DFT results

hydroxylated monoclinic HfO2(-111), with 2.3 terminal OH, 2.3 bridging OH and 2.3 H2O per nm², recoil ejection of Hf from the surface, kick along the outward normal to the Hf atom, which has 6 Hf-O bonds to the surface and lies 2.31 Å below the highest atom, 1.31 nm² cell at 0 K, one trajectory after a recoil of 20.85 eV by r2SCAN molecular dynamics (remark: may be off, as the trajectory didn't conserve energy well) => gain in potential energy (at 122.8 fs) 12.62 eV, gain in potential energy (at 155.8 fs) 14.58 eV, gain in potential energy (at 194.89 fs) 14.86 eV, gain in potential energy (at 249.37 fs) 14.49 eV, gain in potential energy (at 298.88 fs) 15.14 eV, gain in potential energy (at 346.42 fs) 15.43 eV
Si(110) with an on-top H monolayer (one per top Si) in which F replaces H at an areal density of 9.6 nm⁻², recoil ejection of F from the surface, kick along the outward normal to the F atom, which has 1 F-Si bond to the surface and lies 0.05 Å below the highest atom, 1.25 nm² cell at 0 K, one trajectory after a recoil of 7.238 eV by r2SCAN molecular dynamics => gain in potential energy (at 6.52 fs) 1.42 eV, gain in potential energy (at 14.16 fs) 3.07 eV, gain in potential energy (at 23.58 fs) 4.29 eV, gain in potential energy (at 35.4 fs) 5.14 eV, gain in potential energy (at 49.9 fs) 5.77 eV, gain in potential energy (at 70.04 fs) 6.11 eV
hydroxylated α-cristobalite SiO2(101) surface (4.9 ≡Si–OH per nm²) with HCl added at 4.9 per nm², one impact of a neutral 50 eV Ar atom, incident along the normal, aimed at a point 0.1 Å from the highest Si atom, on a line that passes 1.42 Å from Cl 2.3 Å above the top and 0.07 Å from H 0.8 Å above the top, slab at 0 K, depths below the host's highest atom, negative above it by r2SCAN molecular dynamics (remark: one trajectory, not a mean) => gain in potential energy (at 0.8 fs) 0.00 eV, gain in potential energy (at 5 fs) 0.09 eV, gain in potential energy (at 9.2 fs) 0.82 eV, gain in potential energy (at 13.4 fs) 3.93 eV, gain in potential energy (at 17.7 fs) 8.86 eV, gain in potential energy (at 22.4 fs) 6.83 eV
bare W(110), one impact of a neutral 25 eV Xe atom, incident along the normal, on a line that passes 0.87 Å from W at the top and 0.84 Å from W 2.1 Å below the top, slab at 0 K, depths below the host's highest atom, negative above it by r2SCAN molecular dynamics (remark: one trajectory, not a mean) => gain in potential energy (at 1.3 fs) -0.05 eV, gain in potential energy (at 11.6 fs) -0.07 eV, gain in potential energy (at 22.3 fs) 0.01 eV, gain in potential energy (at 33 fs) 0.55 eV, gain in potential energy (at 44.1 fs) 4.32 eV, gain in potential energy (at 54.8 fs) 13.38 eV
pristine Ge(100) in the p(2×2) buckled-dimer reconstruction after an uptake of 3.1 O atoms nm⁻², recoil ejection of O from the surface, kick along the outward normal to the O atom, which has 2 O-Ge bonds to the surface and lies 0.13 Å below the highest atom, 1.28 nm² cell at 0 K, one trajectory after a recoil of 7.963 eV by r2SCAN molecular dynamics => gain in potential energy (at 66.34 fs) 6.66 eV, gain in potential energy (at 86.48 fs) 6.50 eV
H/Cu(111) at a coverage of 27.3 atoms/nm², recoil ejection of Cu from the surface, kick along the outward normal to the Cu atom, which has 9 Cu-Cu and 4 Cu-H bonds to the surface and lies 0.98 Å below the highest atom, 0.66 nm² cell at 0 K, one trajectory after a recoil of 6.027 eV by r2SCAN molecular dynamics (remark: may be off, as the trajectory didn't conserve energy well) => gain in potential energy (at 104.25 fs) 4.18 eV, gain in potential energy (at 129.84 fs) 4.36 eV, gain in potential energy (at 161.63 fs) 4.79 eV, gain in potential energy (at 194.51 fs) 5.08 eV, gain in potential energy (at 229.21 fs) 5.13 eV